First-principles data

Crystal; Symmetry; System; Theory; Remark; Result; experimental value
K2TlBi3S6; C2/m, No. 12; -; PBE0; doubtful: it includes the strain energy of another functional's geometry; ΔH_mix relative to TlBiS2 (R-3m) and KBiS2 (R-3m) -2.500 meV per atom; -
Sn2Si3C4Ge (11-20) surface; R3m, No. 160; 3.4 Å thick film; r2SCAN; -; calculated direct gap E_g,dir 1.175 eV; -
CaCuP; P63/mmc; -; WC; doubtful: the average over energy may be far from the value at the Fermi level itself, and can even change the other way; mean density of states in a window of roughly ±0.4 eV centred on E_F 0.211 states/eV per atom; -
Cu2TlSe2 (100) surface; I4/mmm, No. 139; 5.7 Å thick film; PET-MAD-S 1.6 (machine-learned potential); -; specific surface energy 0.42 J m⁻²; -
TiSn2Se6; P-3m1, No. 164; In_Sn, 1 out of 8; PBE+D3(BJ); -; ΔE_sub 0.35 eV; -
NbCrAlC (11-20) surface; P-6m2, No. 187; 6.0 Å thick film; PBEsol; -; "mean NN distance 2.146 Å; geometric slab thickness excluding atomic radii 4.474 Å; shortest interatomic distance 1.896 Å"; -
WGeSi; I4mm, No. 107; -; AM05; -; calculated band gap 0.00 eV; -
AgCuAs2Te2; Pmn21, No. 31; -; PBE; -; "a 4.308 Å; unit cell dimension b 12.81 Å; lattice constant c 5.996 Å; density ρ 5.784 g/cm³; mean NN distance 2.533 Å; shortest interatomic distance 2.410 Å"; -
PbTe; Fm-3m; (110) surface, 9.0 Å film; RPBE; -; electron affinity χ 3.43 eV; PbTe (Fm-3m): electron affinity = 4.6 eV
zinc-blende SiGe; F-43m; (110) surface, 15.7 Å film, hydrogen-capped; PBEsol; -; ionization potential 4.40 eV; -
WMoN2; P3m1; -; PBE; -; mean density of states in a window of roughly ±0.4 eV centred on E_F 0.393 states/eV per atom; -
Mo3CrN4 (10-10) surface; P-3m1, No. 164; 4.9 Å thick film; PBEsol; doubtful; electron work function 4.88 eV; -
W3S4Se2; Cm, No. 8; nanosheet, layer count 2; optB88-vdW; -; energy of cleavage 0.48 J m⁻²; -
wurtzite ZnTe; P63mc; -; PBEsol; -; "a 4.280 Å; lattice constant c 7.047 Å"; a = 4.31, c = 7.09 Å (hexagonal high-temperature form, high-temperature form, above 430 C)
ThFe4Al8; C2/m; neutral Al vacancy (10-fold site), 26-atom cell, from the pure elements; MACE-MPA-0 (machine-learned potential); -; defect formation enthalpy ΔH_f 2.12 eV; -
MgZnO2; Cm; Ga substituting for Zn, under -1.5% of biaxial strain in the (10-10) plane ({211} on the underlying cubic axes), 1 in 9; PBEsol; -; "a 5.719 Å; unit cell dimension b 3.186 Å; lattice constant c 5.538 Å; mean distance between the dopant and its 4 nearest neighbours 1.883 Å; change in average atomic volume 0.520 %"; -